First-principles data

| compound | symmetry | case | method | remark | energy of formation [eV/atom] |
|---|---|---|---|---|---|
| cubic rubidium lead bromide | - | - | PBEsol | - | -1.3 |
| NbBiBa2O6 | Pmm2 | - | r2SCAN | doubtful: it includes the strain energy of another functional's geometry | -2.6 |
| MgCuPI | Pmm2 | - | PBEsol | - | -0.3 |
| Sn3As4 | I-43d | - | PBE | - | 0.1 |
| Au2PbGeSe4 | I-4 | - | PBEsol | - | -0.1 |
| GeBi2SeTe3 | R3m | - | rev-vdW-DF2 | - | 0.0 |
| FeLiF4 | Cmmm | - | LAK | not the ground state; doubtful: it includes the strain energy of another functional's geometry | -2.9 |
| MgSnTe2 | P4/mmm | - | PBEsol | - | -0.5 |
| Pb2TiSnO6 | P4/mmm | - | PBE | doubtful: it includes the strain energy of another functional's geometry | -1.8 |
| HfZr3S8 | Pmmm | - | r2SCAN | - | -1.5 |
| Ti4CN | P2/c | - | SevenNet-0 (machine-learned potential) | - | -1.0 |
| Li3Ge2 | P4/mbm | - | MS2 | doubtful: it includes the strain energy of another functional's geometry | -0.2 |
| YSi2TaO8 | I-4m2 | - | PBE | - | -3.0 |
| Fe11MoY | Imm2 | - | PBE | - | 0.0 |
| TiWO5 | I4mm | - | r2SCAN | - | -2.6 |
| TiGeO4 | Pnc2 | - | PBEsol | - | -2.4 |
| Lu3Mn3Ga2Si | P-6 | spins ferromagnetic | PW91 | doubtful: it includes the strain energy of another functional's geometry | -0.3 |
| Bi2ScSbSe6 | R3m | - | PET-OMAD-S+D3(BJ) (machine-learned potential) | - | -0.7 |
| HgZn4S5 | I-4m2 | - | PBEsol | doubtful: it includes the strain energy of another functional's geometry | -0.7 |
| SnGeTe2 | C2/m | C2/m order | LDA | doubtful: it includes the strain energy of another functional's geometry | -0.2 |
| Pb3Si2C3 | P3m1 | - | r2SCAN | doubtful: it includes the strain energy of another functional's geometry | 0.9 |
| La2TiRuO6 | P4/mmm | - | SevenNet-l3i5 (machine-learned potential) | - | -2.6 |
| Ge4SSe3 | Pm | - | LDA | doubtful: it includes the strain energy of another functional's geometry | -0.2 |
| Sn4SSeTe2 | P2/m | - | PBE | - | -0.3 |